Computed values

Q: What does DFT-PBEsol give for orthorhombic antipolar HfO2 (space group No. 61, Pbca) containing strontium on 3.12% of its cation sites and charge-balancing oxygen vacancies on 1.56% of its O sites (εxx = εyy = +1% referred to the polar phase's (111) plane, this phase's own lowest-energy orientation, one SQS realization, Hf31SrO63) (remark: not checked against measurements)?
A: The calculated band gap Eg (counting any defect levels) is 4.15 eV.

Q: What does PBE0-D3(BJ)//ωB97X-D3(BJ) give for the unimolecular gas-phase decomposition of CF2CFCF2 to C2F3 + CF2 (parent molecule: pentafluoroallyl radical) (remark: not checked against measurements)?
A: The bond dissociation energy at 0 K is 3.57 eV.

Task: estimate the transition-state theory on r²SCAN+rVV10 result for the reaction Sn (second layer) + Si (top layer) → Sn (top layer) + Si (second layer) (direct exchange between the top two layers; the two bonded atoms swap places directly, with no adatom or vacancy to help) on Si(001)-(2×1):Cl at an in-plane strain of −3.0% (2.22 nm² surface cell) (remark: not checked against measurements).
Answer: log10 of the rate constant in s⁻¹ at 400 °C -4.5, log10 of the rate constant in s⁻¹ at 600 °C -0.3, log10 of the rate constant in s⁻¹ at 800 °C 2.3 and log10 of the rate constant in s⁻¹ at 1000 °C 4.1

Q: What does ωB97M-V/SMD//B3LYP-D4 give for the first intermediate in the aqueous cleavage of the Si-N bond of Si(NH2)2F-NHSiH3 (a cluster model of silicon nitride) by water (helped by H2PO4⁻) (3 further explicit waters, etchant at 1 mol/L, associative path; at this point: adduct)?
A: The Si-N Wiberg bond order (bond to the leaving group) is 0.77, the net atomic charge of the silicon centre from intrinsic atomic orbitals is 1.80 e, the IAO partial charge of the leaving nitrogen atom is -1.19 e and the new-bond Si–O Wiberg index is 0.38.

Task: estimate the rev-vdW-DF2 result for Al(C2H5)3F on the Al-terminated (100) surface of RuAl (remark: some starts fell apart, so it may be short-lived).
Answer: nearest-neighbour F_ads–Al_surf distance 1.83 Å, longest intra-adsorbate Al-C bond length 2.03 Å, maximum C-C bond length within the adsorbate 1.54 Å and Al-F bond length of the adsorbed species 1.87 Å

Q: What does DFT-r2SCAN give for InGaZnO4 in the R3m structure with 11.1% Hf occupancy of the In positions (dopant density 1.4×10²¹ cm⁻³) (crystalline, Ga and Zn in distinct layers, ordered neutral dopants, lattice constants fixed at pristine r2SCAN values, dopant site symmetry m, SOC neglected) (remark: not checked against measurements; another form is close in energy, and other methods may prefer it)?
A: The mean energy of the Hf d level in the conduction band relative to the VBM is 5.10 eV, the E_min − E_VBM for the Hf d level in the conduction band is 4.64 eV, the upper edge of the Hf d level in the conduction band relative to the VBM is 5.68 eV, the fractional occupation of the Hf d level in the conduction band is 0.0 % and the proportion of the hafnium d level in the conduction band residing on hafnium is 42 %.

Task: estimate the DFT-PBEsol result for Cu substituting for Co at the Σ5 (310)[001] symmetric tilt grain boundary in fluorite CoSi2 (one solute atom per 0.89 nm²) (remark: not checked against measurements).
Answer: energy change on moving the solute from a substitutional site in bulk CoSi2 to the most stable segregation site -0.73 eV

Task: estimate the HSE06 + Boltzmann transport with a constant mean free path result for gallium (Cmcm, no. 63) (structure optimized with r2SCAN, axes chosen so that b > c > a) (remark: the same calculation in r2SCAN missed its lab check; the lattice has imaginary phonons at 295 K in one or more functionals; the mean Hall coefficient's sign depends on the scattering that is assumed).
Answer: ordinary RH (B ∥ a, B → 0, 295 K) 0.017 ×10⁻¹⁰ m³/C, ordinary Hall coefficient R0 at 295 K in a weak field parallel to b (negative for electron-like carriers) 0.106 ×10⁻¹⁰ m³/C, normal Hall coefficient at 295 K in a weak magnetic field parallel to c (negative for n-type conduction) -0.383 ×10⁻¹⁰ m³/C and ordinary ⟨RH⟩ (295 K, B → 0, orientation average) -0.087 ×10⁻¹⁰ m³/C

Q: What does DFT-r2SCAN give for an O atom (bonded to 2 In and 2 Ga; 3.94 Å from the defect) at interstitial H (charge -1; as H on metal; nearest metals Ga at 1.6 Å, Ga at 2.4 Å, In at 2.4 Å, Zn at 2.5 Å and Zn at 3.2 Å) in amorphous 1:1:2 indium-gallium-zinc oxide (remark: not checked against measurements; a learned potential made the glass; usually not the lowest form at this charge; without the cell's charged background, about 0.2 eV higher per unit of positive charge; with the core hole its sign may differ)?
A: The ΔEB(O 1s, initial state) with respect to the pristine-film O average is 0.44 eV and the change in the atom's initial-state O 1s binding energy on introducing the defect is -0.09 eV.

Q: What does PBE0-D3(BJ)//ωB97X-D3(BJ) give for fragmentation of the vapor-phase pyridine complex TaF5(C5H5N) on electron capture into F⁻ and TaF4(C5H5N) (py: pyridine) (remark: not checked against measurements)?
A: The thermochemical threshold at 0 K is 2.93 eV.

Task: estimate the DFT-PBEsol result for a (110) superlattice of perovskite SrTiO3 and CaHfO3 (1 and 1 cation planes in turn, stress-free, space group Ccc2, pseudocubic axes a ≤ b, single domain at 0 K and fixed strain) (remark: the same calculation in r2SCAN+rVV10 missed its lab check; the cell is polar, so this may be a frozen ferroelectric's response; omits the quantum motion that keeps real SrTiO3 non-polar).
Answer: relative permittivity perpendicular to the layers, evaluated between ±1 MV/cm 46.8, induced polarization perpendicular to the layers at E = 1 MV/cm 4.06 μC/cm2 and stored energy density U at 1 MV/cm along the stacking direction 2.02 J/cm³

Q: What does DD-PBE0 give for interstitial O in a-InGaZnO4 cooled at a rate of 270 K ps⁻¹ (at a site where it rests at charge 0 as a peroxide ion, with O bonded to Zn at 2.00 Å, In at 2.09 Å, and O bonded to In at 2.12 Å, Zn at 2.27 Å, Zn at 2.32 Å, Fermi level at the conduction band minimum, against ½O2) (remark: a learned potential made the glass; not checked against measurements, and a related check on crystals missed; a single hole may be bound too weakly; one site in one model; includes a lasting rearrangement of the glass)?
A: The E^f (q = -1) is -0.94 eV.